the reaction Mo(C6H6)(CO)3* + O* → Mo(C6H6)(CO)2* + CO2* on Mo(110)
functional: rev-vdW-DF2
remark: this method puts whole depositions too far uphill
ΔE_rxn (species adsorbed separately): 1.24 eV

surface reaction AlBr2I* → AlBrI* + Br* on the Al-terminated γ-TiAl(110) surface
functional: RPBE//rev-vdW-DF2
remark: this method puts whole depositions too far uphill
ΔE_rxn (species adsorbed separately): -0.05 eV

ScF3(100) at its fivefold site, ligand transfer F* + Si(CH3)4 → CH3* + SiF(CH3)3, which hands CH3 to a top Sc atom (originally bonded to 5 F), 1.62 nm² cell
functional: r2SCAN+rVV10
remark: not checked against measurements; the product has a lower form
reaction energy from the separated reactants to the separated products: 1.60 eV
desorption energy (E_des) of the gas-phase product: 1.51 eV

otherwise clean Si0.5Ge0.5(001)-(2×1) coherently strained to Si (−2.0% strain), reaction GeH2* → GeH* + H* (decomposition of an adsorbed fragment; the group's H moves to a surface Si atom that is two bonds from its site) bridging the two atoms of one dimer (Si and Si), slab model with a 2.36 nm² lateral cell
functional: HSE06-D3(BJ)//r2SCAN+rVV10
remark: not checked against measurements; one random arrangement of the alloy
Δ_rE: -0.05 eV
ΔE_rxn, product at the best site found: -0.23 eV

Si(001)-(2×1) with all other surface sites capped by H, reaction GeH3* + H* → GeH2* + H2(g) (elimination from an adsorbed fragment; the group's H leaves with the other site's H) at neighbouring atoms of two dimers in one row (Si-GeH3 and Si-H), slab model with a 2.36 nm² lateral cell
functional: ωB97M-V//r2SCAN+rVV10 with a CCSD(T) cluster correction
remark: not checked against measurements
reaction energy ΔE_r to the isolated products: 1.24 eV
ΔE_rxn (adsorbed products, before desorption): 1.16 eV
E_des of the gaseous product: 0.08 eV

α-cristobalite SiO2(101) with 4.9 single silanols per nm², reaction O-Zr(C5H5)(NMe2)2* + NH3 → O-Zr(C5H5)(NH2)(NMe2)* + HNMe2 (co-reactant's ligand exchange; following O-H* + ZrCp(NMe2)3 → O-Zr(C5H5)(NMe2)2* + HNMe2; the grafted Zr is bonded to one O of the surface), 1.63 nm² cell
functional: RPBE//r2SCAN+rVV10
remark: not checked against measurements; other bonds change too
reaction energy from separated reactants to separated products: -0.13 eV
ΔE_rxn from the separated reactants to the adsorbed products, prior to desorption: 0.45 eV
E_des of the gaseous product: -0.58 eV

reaction Rh(acac)(CO)2* → Rh(CH3C(O)CHC(CH2)O)(CO)2* + H* on Rh(111), acac: acetylacetonate
functional: r2SCAN+rVV10//rev-vdW-DF2
remark: this method puts whole depositions too far uphill; the slab's lower magnetic state isn't used
ΔE_rxn (species adsorbed separately): -0.55 eV

elementary step SiH2F2* → SiHF2* + H* on the Ru/Si-terminated (110) surface of RuSi in the CsCl structure type
functional: rev-vdW-DF2
remark: not checked against measurements
ΔE_rxn (species adsorbed separately): 0.03 eV

the reaction SiH2N(CH3)2* → SiHN(CH3)2* + H* on Si-terminated tetragonal MoSi2(112)
functional: r2SCAN+rVV10//rev-vdW-DF2
remark: not checked against measurements; the surface itself rearranges
ΔE_rxn (species adsorbed separately): -0.17 eV

non-crystalline HfO2 with 6.7 surface OH groups per square nanometer, reaction O-H* + HfCpCl3 → O-HfCl3* + CpH (HfCpCl3 = trichloro(cyclopentadienyl)hafnium), 1.19 nm² of surface per supercell
functional: optB88-vdW//r2SCAN+rVV10
remark: not checked against measurements; one patch of a glass that a learned potential made
energy of the adsorbed products relative to the separated reactants: -1.71 eV
reaction energy from the separated reactants to the separated products: -1.41 eV
product desorption energy: 0.30 eV

the reaction Ir(Me-amd)(CO)2* + H* → Ir(CO)2* + HMe-amd* on Al/Ir-terminated IrAl(110), HMe-amd: N,N'-dimethylacetamidine, Me-amd: N,N'-dimethylacetamidinate
functional: RPBE//rev-vdW-DF2
remark: this method puts whole depositions too far uphill
ΔE_rxn (species adsorbed separately): 0.03 eV

hydrogen loss from EtCp on Co(0001) (EtCp_ad → cyclo[C(CHCH3)CHCHCHCH]_ad + H_ad)
functional: rev-vdW-DF2
remark: not checked against measurements
ΔE_rxn (species adsorbed separately): -0.19 eV

surface reaction NH3(ads) + O(ads) → NH2(ads) + OH(ads) on Ru(10-15)
functional: rev-vdW-DF2
remark: not checked against measurements
ΔE_rxn (species adsorbed separately): -0.18 eV

bare W(110) slab, reaction Ta(NtBu)(NMe2)3 → C10H26N4Ta* + H* (by C-H scission; Ta(NtBu)(NMe2)3 = (tert-butylimido)tris(dimethylamido)tantalum) at a full inhibitor layer of butanethiol (bound by BuSH → C4H9* + S* + ½ H2; 2.7 per nm²), less one molecule per cell,, 1.48 nm² of surface per supercell
functional: r2SCAN+rVV10
remark: not checked against measurements; the inhibitors move aside, over an unknown barrier
energy of the adsorbed products relative to the separated reactants: -1.86 eV

reaction Ru(acac)3* → Ru(acac)2* + acac* on Al-terminated RuAl(100), acac: acetylacetonate
functional: r2SCAN+rVV10//rev-vdW-DF2
remark: this method puts whole depositions too far uphill
ΔE_rxn (species adsorbed separately): -4.04 eV

reaction RhCl(PF3)2* + Si* → Rh(PF3)2* + SiCl* on Si-terminated MnP-type RhSi(011) (axes b < a < c)
functional: optB88-vdW//rev-vdW-DF2
remark: this method puts whole depositions too far uphill
ΔE_rxn (species adsorbed separately): -0.19 eV

surface reaction NH2* + O* → NH* + OH* on the Si-terminated Mo3Si(110) surface
functional: r2SCAN+rVV10//rev-vdW-DF2
remark: not checked against measurements
ΔE_rxn (species adsorbed separately): 0.39 eV

elementary step C2H2* → CHC* + H* at the N/Ti-terminated (100) surface of TiN
functional: optB88-vdW//rev-vdW-DF2
remark: not checked against measurements
ΔE_rxn (species adsorbed separately): 0.31 eV

amorphous Si3N4 with 4.3 F and 4.3 NH per nm², etch step (*N)2SiF2 + H2O(g) → (*N)SiF2(OH) + *NH (H2O breaking the Si-N back bond; once the site has reacted with 1 HF), 1.16 nm² cell, Si site starting with 1.58 and 1.58 Å bonds to F and 1.73 and 1.74 Å bonds to N
functional: rev-vdW-DF2//r2SCAN+rVV10
remark: not checked against measurements; its edge-sharing tetrahedra may be unusually reactive; one patch of a glass that a learned potential made; one site of one small amorphous model; the surface is metastable, as it has a lower form
ΔE_rxn (separated reactants → product): -0.61 eV

surface reaction cyclo[CCHCHCHCHCH](ads) → cyclo[CCCHCHCHCH](ads) + H(ads) on Ir(211)
functional: rev-vdW-DF2
remark: not checked against measurements
ΔE_rxn (species adsorbed separately): 0.04 eV

non-crystalline Al2O3 with 7.2 surface OH groups per square nanometer, reaction O-H* + WF6 → O-WF5* + HF at a full inhibitor layer of bis(dimethylamino)dimethylsilane (bound by SiMe2(NMe2)2 + H* → SiC4H12N* + C2H7N; 1.8 per nm²), less one molecule per cell,, 1.11 nm² of surface per supercell
functional: r2SCAN+rVV10
remark: not checked against measurements; one patch of a glass that a learned potential made; other bonds change too; the slab has a lower form
energy of the adsorbed products relative to the separated reactants: -1.78 eV
reaction energy from the separated reactants to the separated products: -0.98 eV

Al(CH3)I* → AlI* + CH3* on Al-terminated Al3Ti(110)
functional: r2SCAN+rVV10//rev-vdW-DF2
remark: this method puts whole depositions too far uphill
ΔE_rxn (species adsorbed separately): 0.56 eV

bare Cu(111), reaction Hf(NEtMe)4 → C12H31HfN4* + H* (by C-H scission; Hf(NEtMe)4 = tetrakis(ethylmethylamido)hafnium) at a full inhibitor layer of butanethiol (bound by BuSH → C4H9S* + ½ H2; 6.1 per nm²), less one molecule per cell,, 1.48 nm² cell
functional: r2SCAN+rVV10
remark: not checked against measurements; a surface atom is drawn up, over an unknown barrier
energy of the adsorbed products relative to the separated reactants: 1.40 eV

HCl(ads) + O(ads) → OH(ads) + Cl(ads) on Al/Ni-terminated NiAl(110)
functional: rev-vdW-DF2
remark: not checked against measurements
ΔE_rxn (species adsorbed separately): -0.74 eV